Simulation summary

According to vdW-DF3-opt2, silicon monotelluride (C2, no. 5) (ε_[100] = +1%, uniaxial) has a volume of 30.6 Å³ per atom.
According to r2SCAN+D3(BJ), C4H2N2O4 (P21/c) (at 6 GPa) has a lowest zone-centre optic mode frequency (negative when imaginary) of 108.0 cm-1.
At the r2SCAN meta-GGA level, C8H4Cr2O8P2 (Cmce, no. 64) (remark: doubtful: it includes the strain energy of another functional's geometry) shows a heat of formation of -0.61 eV per atom.
At the WC level, Ag3Cu3Ga2 (Pmmm, no. 47) shows a calculated band gap of 0.00 eV.